WSe3 (Pm-3m), +1.6% biaxial strain in the (001) plane
functional: DFT-r2SCAN
remark: doubtful
energy relative to the unstrained cell: 7.427 meV/atom

LiVCoAl (F$\bar{4}$3m), +2.4% (001) biaxial strain, out-of-plane dimension fixed
functional: DFT-PBEsol
energy relative to the unstrained cell: 13.97 meV/atom
mean in-plane stress, positive in tension: 7.600 GPa

SiSn (Imm2), -3% uniaxial strain along [001]
functional: DFT-r2SCAN
energy relative to the unstrained cell: 6.063 meV/atom
uniaxial stress, positive in tension: -2.235 GPa

zinc-blende BP, uniaxial strain ε = -2.4% along [001]
functional: PET-MAD-S 1.6 (machine-learned potential)
energy relative to the unstrained cell: 6.176 meV/atom
uniaxial stress, positive in tension: -7.010 GPa

KGaSnS$_4$ (I$\bar{4}$), (001)-plane biaxial strain: -0.75%
functional: PET-MAD-S 1.6 (machine-learned potential)
energy relative to the unstrained cell: 0.431 meV/atom
mean in-plane stress, positive in tension: -0.325 GPa

Hg2Cd2Se3Te (Pm), +1.5% biaxial strain in the (100) plane
functional: DFT (LDA)
energy relative to the unstrained cell: 3.470 meV/atom
mean in-plane stress, positive in tension: 1.252 GPa

Sb$_3$AlNAs$_3$ (Cm), (001)-plane biaxial strain: +3%
functional: DFT (LDA)
energy relative to the unstrained cell: 8.840 meV/atom
mean in-plane stress, positive in tension: 1.944 GPa

Ga$_4$AlAs$_3$Sb$_2$ (R3m), (10$\bar{1}$0)-plane biaxial strain: +2.4%
functional: DFT-PBEsol
energy relative to the unstrained cell: 9.984 meV/atom
mean in-plane stress, positive in tension: 2.700 GPa

Sn$_5$SSe$_3$Te (R3m), uniaxial strain ε = +1.5% along [0001]
functional: SG4
energy relative to the unstrained cell: 0.810 meV/atom
uniaxial stress, positive in tension: 0.686 GPa

beta-cristobalite SiO$_2$ (I$\bar{4}$2d), (110)-plane biaxial strain: +1.5%
functional: non-SCC DFTB (tight binding)
energy relative to the unstrained cell: 2.006 meV/atom
mean in-plane stress, positive in tension: 1.493 GPa

MgAl$_2$O$_4$ (Cmcm), uniaxial strain ε = -0.5% along [001]
functional: rigid-ion Morse (force field)
energy relative to the unstrained cell: 0.213 meV/atom
uniaxial stress, positive in tension: -1.593 GPa

α-PbO2-type SnO$_2$, (001)-plane biaxial strain: +1.6%
functional: DFT (LDA)
energy relative to the unstrained cell: 5.817 meV/atom
mean in-plane stress, positive in tension: 4.946 GPa

Cd$_3$ZnSTe$_3$ (R3m), (11$\bar{2}$0)-plane biaxial strain: -1.5%
functional: DFT-r2SCAN
energy relative to the unstrained cell: 3.385 meV/atom
mean in-plane stress, positive in tension: -1.172 GPa

BaNbP2O8 (C2/m), +1.5% uniaxial strain along [100]
functional: DFT-HSE06
energy relative to the unstrained cell: 0.623 meV/atom
uniaxial stress, positive in tension: 0.934 GPa

rhombohedral LaAlO$_3$ (R$\bar{3}$c), uniaxial strain ε = +1.6% along [0001]
functional: DFT-r2SCAN
energy relative to the unstrained cell: 3.319 meV/atom
uniaxial stress, positive in tension: 6.041 GPa

palmierite-type Ba$_3$Nb$_2$O$_8$, -2.4% (0001) biaxial strain, out-of-plane dimension fixed
functional: DFT-PBEsol
energy relative to the unstrained cell: 9.050 meV/atom
mean in-plane stress, positive in tension: -3.767 GPa

ZnTiF$_6$ (Fm$\bar{3}$m), (001)-plane biaxial strain: +1.5%
functional: DFT-r2SCAN
energy relative to the unstrained cell: 4.295 meV/atom
mean in-plane stress, positive in tension: 2.994 GPa

SiTe$_2$ (Ibam), (001)-plane biaxial strain: -1.5%
functional: rVV10
energy relative to the unstrained cell: 1.644 meV/atom
mean in-plane stress, positive in tension: -0.551 GPa

Ba$_2$BiNbO$_6$ (C2/m), uniaxial strain ε = +0.8% along [001]
functional: DFT-PBEsol
energy relative to the unstrained cell: 0.502 meV/atom
uniaxial stress, positive in tension: 1.289 GPa

alpha-Ga$_2$O$_3$ (R$\bar{3}$c), (10$\bar{1}$0)-plane biaxial strain: +2%
functional: DFT-r2SCAN
energy relative to the unstrained cell: 9.031 meV/atom
mean in-plane stress, positive in tension: 7.537 GPa

TiNBr (R-3m), -3% uniaxial strain along [11-20], other dimensions held
functional: vdW-DF-cx
energy relative to the unstrained cell: 8.458 meV/atom
uniaxial stress, positive in tension: -5.697 GPa

CaY$_2$SnO$_6$ (R3), +4.5% (10$\bar{1}$0) biaxial strain, out-of-plane dimension fixed
functional: DFT (LDA)
energy relative to the unstrained cell: 48.02 meV/atom
mean in-plane stress, positive in tension: 11.56 GPa

Na$_3$TeF (Pm$\bar{3}$m), uniaxial strain ε = +1.2% along [111]
functional: r²SCAN+D4
energy relative to the unstrained cell: 0.512 meV/atom
uniaxial stress, positive in tension: 0.675 GPa

CsRbH$_2$S$_2$ (Pm), +1.5% (100) biaxial strain, out-of-plane dimension fixed
functional: PET-OMat-S (machine-learned potential)
energy relative to the unstrained cell: 1.036 meV/atom
mean in-plane stress, positive in tension: 0.356 GPa

ilmenite-type CaSnO$_3$, +2% (0001) biaxial strain, out-of-plane dimension fixed
functional: DFT-PBEsol
energy relative to the unstrained cell: 11.57 meV/atom
mean in-plane stress, positive in tension: 6.667 GPa

SiC (P$\bar{6}$m2), uniaxial strain ε = +0.5% along [11$\bar{2}$0]
functional: r²SCAN+rVV10
energy relative to the unstrained cell: 0.527 meV/atom
uniaxial stress, positive in tension: 2.429 GPa

AlVO$_4$ (F$\bar{4}$3m), (001)-plane biaxial strain: +1%
functional: CHGNet 0.3.0 (machine-learned potential)
energy relative to the unstrained cell: 0.618 meV/atom
mean in-plane stress, positive in tension: 0.479 GPa

Sn$_5$Ge$_2$Si$_3$ (Imm2), (100)-plane biaxial strain: -2.4%
functional: MACE-MPA-0 (machine-learned potential)
energy relative to the unstrained cell: 8.850 meV/atom
mean in-plane stress, positive in tension: -2.162 GPa

Cd$_2$Zn$_3$S$_2$Se$_3$ (Imm2), uniaxial strain ε = -0.75% along [010]
functional: DFT-r2SCAN
energy relative to the unstrained cell: 0.282 meV/atom
uniaxial stress, positive in tension: -0.513 GPa

hexagonal GaP, uniaxial strain ε = -0.8% along [11$\bar{2}$0]
functional: GFN1-xTB (tight binding)
energy relative to the unstrained cell: 0.484 meV/atom
uniaxial stress, positive in tension: -0.867 GPa

SnGe$_6$Si (I$\bar{4}$), (001)-plane biaxial strain: +1%
functional: DFT-PBEsol
energy relative to the unstrained cell: 1.709 meV/atom
mean in-plane stress, positive in tension: 1.130 GPa

chalcopyrite CuAlSe$_2$, +2% (100) biaxial strain, out-of-plane dimension fixed
functional: DFT-r2SCAN
energy relative to the unstrained cell: 8.124 meV/atom
mean in-plane stress, positive in tension: 2.884 GPa